First-principles data

TaC (space group Fm-3m) by DFT-r2SCAN => bulk DOS at the Fermi level 0.300 states/(eV atom)
PtAl₂ (space group Fm3̄m) by RPBE on rescaled r2SCAN geometries => bulk DOS at the Fermi level 0.403 states/(eV atom)